| Formula | Space group | System | lab value | Method | Work function [eV] |
|---|---|---|---|---|---|
| Al₂CoIr | No. 225 | (110) surface, 12.4 Å film | - | RPBE | 4.8 |
| S₄SnZr | No. 10 | nanosheet, 4 layers | - | PW91 | 6.5 |
| HfPd₂ | - | (110)-oriented film, about 10 Å thick | - | PBEsol | 4.4 |
| titanium monoarsenide | No. 194 | (11-20) surface, 7.3 Å film | - | PBE | 4.4 |
| MoTaW | No. 42 | (100) surface, 8.0 Å film | - | PBEsol | 4.2 |
| TiSi2 | - | (001) film, about 9 Å thick, with Ta for the outermost Ti | - | PW91 | 4.2 |
| maslovite (BiPtTe) | - | (001) surface, 10.2 Å film | - | PBEsol | 4.3 |
| Cd₃Sc | No. 194 | (0001) surface, 12.0 Å film | - | WC | 4.0 |
| CuLaSb₂ | No. 129 | (100) surface, 6.6 Å film | - | PBE+D3 | 4.0 |
| L12 ScAl3 | Pm-3m | (111) surface, 7.1 Å film | - | PBE | 4.5 |
| CNNbZr | No. 160 | (11-20) surface, 4.8 Å film | - | rev-vdW-DF2 | 3.8 |
| AlCaSi | - | (11-20)-oriented film, about 10 Å thick (on the ordered crystal's own axes), with Sr for the outermost Ca | - | PBEsol | 3.7 |
| GePb₃Sn₂ | No. 44 | (010) surface, 13.9 Å film | - | r2SCAN | 4.4 |
| elemental ruthenium | - | (10-10) surface, 9.3 Å film | work function = 4.6 eV (single crystal, (10-10) face, recommended from several methods) | PW91 | 4.6 |
| Ag₂NiSn | No. 129 | (100) surface, 8.3 Å film | - | r2SCAN | 4.4 |
| NiSeTe | No. 156 | (11-20) surface, 7.4 Å film | - | PBE | 4.7 |